Simulation summary

Task: estimate the HSE06 on r²SCAN geometries result for 3C-SiC (F-43m) with Ti on 6.25% of the C sites (3.0×10²¹ cm⁻³) (periodic array of neutral dopants, at the undoped r2SCAN lattice, site symmetry 3m, no spin-orbit coupling) (remark: not checked against measurements; the valence band edge is ill-defined).
Answer: theoretical mean energy of the lowest Ti d level in the gap (above the valence band edge) 1.16 eV, theoretical bottom of the lowest Ti d level in the gap (above the valence band edge) 0.91 eV, theoretical top of the lowest Ti d level in the gap (above the valence band edge) 1.49 eV, filling of the lowest Ti d level in the gap 100 % and share on Ti of the lowest Ti d level in the gap 45 %